Ag3SbTe3 (space group R-3)
functional: r2SCAN+rVV10
vib. free energy (50 K): 13 meV atom⁻¹
vib. free energy (100 K): 4 meV atom⁻¹
vib. free energy (200 K): -31 meV atom⁻¹
vib. free energy (298 K): -78 meV atom⁻¹
vib. free energy (600 K): -267 meV atom⁻¹
vib. free energy (1000 K): -577 meV atom⁻¹

Al2SrTe4 (space group I422)
functional: r2SCAN+rVV10
vib. free energy (50 K): 26 meV atom⁻¹
vib. free energy (100 K): 20 meV atom⁻¹
vib. free energy (200 K): -6 meV atom⁻¹
vib. free energy (298 K): -43 meV atom⁻¹
vib. free energy (600 K): -199 meV atom⁻¹
vib. free energy (1000 K): -465 meV atom⁻¹

Bi2Al4O9 (space group Pbam)
functional: r²SCAN
vib. free energy (50 K): 78 meV atom⁻¹
vib. free energy (100 K): 77 meV atom⁻¹
vib. free energy (200 K): 70 meV atom⁻¹
vib. free energy (298 K): 56 meV atom⁻¹
vib. free energy (600 K): -20 meV atom⁻¹
vib. free energy (1000 K): -174 meV atom⁻¹

MgAlB14 (space group Imma)
functional: r²SCAN
vib. free energy (50 K): 117 meV atom⁻¹
vib. free energy (100 K): 117 meV atom⁻¹
vib. free energy (200 K): 114 meV atom⁻¹
vib. free energy (298 K): 108 meV atom⁻¹
vib. free energy (600 K): 64 meV atom⁻¹
vib. free energy (1000 K): -43 meV atom⁻¹

Bi2Sr3BaO (space group I4mm)
functional: r2SCAN+rVV10
vib. free energy (50 K): 21 meV atom⁻¹
vib. free energy (100 K): 14 meV atom⁻¹
vib. free energy (200 K): -15 meV atom⁻¹
vib. free energy (298 K): -54 meV atom⁻¹
vib. free energy (600 K): -220 meV atom⁻¹
vib. free energy (1000 K): -500 meV atom⁻¹

Na2H2P2O6·6H2O (space group C2/c)
functional: r2SCAN+rVV10
vib. free energy (50 K): 187 meV atom⁻¹
vib. free energy (100 K): 186 meV atom⁻¹
vib. free energy (200 K): 180 meV atom⁻¹
vib. free energy (298 K): 168 meV atom⁻¹
vib. free energy (600 K): 108 meV atom⁻¹
vib. free energy (1000 K): -13 meV atom⁻¹

Ca2OTe (space group P4/nmm)
functional: r²SCAN
vib. free energy (50 K): 38 meV atom⁻¹
vib. free energy (100 K): 34 meV atom⁻¹
vib. free energy (200 K): 17 meV atom⁻¹
vib. free energy (298 K): -10 meV atom⁻¹
vib. free energy (600 K): -135 meV atom⁻¹
vib. free energy (1000 K): -360 meV atom⁻¹

CrMnO4 (space group Cmcm)
functional: r2SCAN+U
vib. free energy (50 K): 73 meV atom⁻¹
vib. free energy (100 K): 71 meV atom⁻¹
vib. free energy (200 K): 62 meV atom⁻¹
vib. free energy (298 K): 46 meV atom⁻¹
vib. free energy (600 K): -40 meV atom⁻¹
vib. free energy (1000 K): -207 meV atom⁻¹

SnSb2Te4 (space group R-3m)
functional: r2SCAN+rVV10
vib. free energy (50 K): 14 meV atom⁻¹
vib. free energy (100 K): 5 meV atom⁻¹
vib. free energy (200 K): -29 meV atom⁻¹
vib. free energy (298 K): -74 meV atom⁻¹
vib. free energy (600 K): -258 meV atom⁻¹
vib. free energy (1000 K): -563 meV atom⁻¹

ZrCuTlS3 (space group Cmcm)
functional: r²SCAN
vib. free energy (50 K): 31 meV atom⁻¹
vib. free energy (100 K): 25 meV atom⁻¹
vib. free energy (200 K): 3 meV atom⁻¹
vib. free energy (298 K): -30 meV atom⁻¹
vib. free energy (600 K): -174 meV atom⁻¹
vib. free energy (1000 K): -423 meV atom⁻¹

Zn2P2S6 (space group C2/m)
functional: r2SCAN+rVV10
vib. free energy (50 K): 47 meV atom⁻¹
vib. free energy (100 K): 44 meV atom⁻¹
vib. free energy (200 K): 29 meV atom⁻¹
vib. free energy (298 K): 5 meV atom⁻¹
vib. free energy (600 K): -109 meV atom⁻¹
vib. free energy (1000 K): -317 meV atom⁻¹

K4RuN6O12 (space group R-3)
functional: r²SCAN
vib. free energy (50 K): 87 meV atom⁻¹
vib. free energy (100 K): 84 meV atom⁻¹
vib. free energy (200 K): 71 meV atom⁻¹
vib. free energy (298 K): 51 meV atom⁻¹
vib. free energy (600 K): -45 meV atom⁻¹
vib. free energy (1000 K): -222 meV atom⁻¹

SrCaFeP2O8 (space group P-1)
functional: r2SCAN+U
vib. free energy (50 K): 82 meV atom⁻¹
vib. free energy (100 K): 81 meV atom⁻¹
vib. free energy (200 K): 72 meV atom⁻¹
vib. free energy (298 K): 56 meV atom⁻¹
vib. free energy (600 K): -26 meV atom⁻¹
vib. free energy (1000 K): -186 meV atom⁻¹

CaHPO3·H2O (space group P2_1/c)
functional: r2SCAN+rVV10
vib. free energy (50 K): 154 meV atom⁻¹
vib. free energy (100 K): 153 meV atom⁻¹
vib. free energy (200 K): 146 meV atom⁻¹
vib. free energy (298 K): 134 meV atom⁻¹
vib. free energy (600 K): 70 meV atom⁻¹
vib. free energy (1000 K): -59 meV atom⁻¹

BaSeO3 (space group P2_1/m)
functional: r²SCAN
vib. free energy (50 K): 56 meV atom⁻¹
vib. free energy (100 K): 53 meV atom⁻¹
vib. free energy (200 K): 37 meV atom⁻¹
vib. free energy (298 K): 13 meV atom⁻¹
vib. free energy (600 K): -98 meV atom⁻¹
vib. free energy (1000 K): -301 meV atom⁻¹

Ca2Al3O8H3 (space group Cmce)
functional: r²SCAN
vib. free energy (50 K): 121 meV atom⁻¹
vib. free energy (100 K): 120 meV atom⁻¹
vib. free energy (200 K): 114 meV atom⁻¹
vib. free energy (298 K): 102 meV atom⁻¹
vib. free energy (600 K): 35 meV atom⁻¹
vib. free energy (1000 K): -103 meV atom⁻¹

Fe2MgCu3O8 (space group R-3m)
functional: r2SCAN+U
vib. free energy (50 K): 65 meV atom⁻¹
vib. free energy (100 K): 64 meV atom⁻¹
vib. free energy (200 K): 57 meV atom⁻¹
vib. free energy (298 K): 42 meV atom⁻¹
vib. free energy (600 K): -40 meV atom⁻¹
vib. free energy (1000 K): -204 meV atom⁻¹

Ca3Al2Si2 (space group Immm)
functional: r²SCAN
vib. free energy (50 K): 38 meV atom⁻¹
vib. free energy (100 K): 36 meV atom⁻¹
vib. free energy (200 K): 21 meV atom⁻¹
vib. free energy (298 K): -4 meV atom⁻¹
vib. free energy (600 K): -123 meV atom⁻¹
vib. free energy (1000 K): -339 meV atom⁻¹

La2MgNi2 (space group P4/mbm)
functional: r²SCAN
vib. free energy (50 K): 18 meV atom⁻¹
vib. free energy (100 K): 11 meV atom⁻¹
vib. free energy (200 K): -18 meV atom⁻¹
vib. free energy (298 K): -59 meV atom⁻¹
vib. free energy (600 K): -228 meV atom⁻¹
vib. free energy (1000 K): -513 meV atom⁻¹

YP3O9 (space group Cc)
functional: r²SCAN
vib. free energy (50 K): 97 meV atom⁻¹
vib. free energy (100 K): 96 meV atom⁻¹
vib. free energy (200 K): 87 meV atom⁻¹
vib. free energy (298 K): 72 meV atom⁻¹
vib. free energy (600 K): -3 meV atom⁻¹
vib. free energy (1000 K): -152 meV atom⁻¹

TaCu3Te3Se (space group R3m)
functional: r2SCAN+rVV10
vib. free energy (50 K): 25 meV atom⁻¹
vib. free energy (100 K): 19 meV atom⁻¹
vib. free energy (200 K): -5 meV atom⁻¹
vib. free energy (298 K): -40 meV atom⁻¹
vib. free energy (600 K): -191 meV atom⁻¹
vib. free energy (1000 K): -452 meV atom⁻¹

FeAgF5 (space group C2/c)
functional: r2SCAN+U
vib. free energy (50 K): 47 meV atom⁻¹
vib. free energy (100 K): 45 meV atom⁻¹
vib. free energy (200 K): 30 meV atom⁻¹
vib. free energy (298 K): 6 meV atom⁻¹
vib. free energy (600 K): -106 meV atom⁻¹
vib. free energy (1000 K): -312 meV atom⁻¹

ZnLi2GeO4 (space group Pmn2_1)
functional: r²SCAN
vib. free energy (50 K): 75 meV atom⁻¹
vib. free energy (100 K): 74 meV atom⁻¹
vib. free energy (200 K): 67 meV atom⁻¹
vib. free energy (298 K): 54 meV atom⁻¹
vib. free energy (600 K): -22 meV atom⁻¹
vib. free energy (1000 K): -177 meV atom⁻¹

CaGeIrO6 (space group P-31c)
functional: r²SCAN
vib. free energy (50 K): 72 meV atom⁻¹
vib. free energy (100 K): 71 meV atom⁻¹
vib. free energy (200 K): 63 meV atom⁻¹
vib. free energy (298 K): 48 meV atom⁻¹
vib. free energy (600 K): -32 meV atom⁻¹
vib. free energy (1000 K): -193 meV atom⁻¹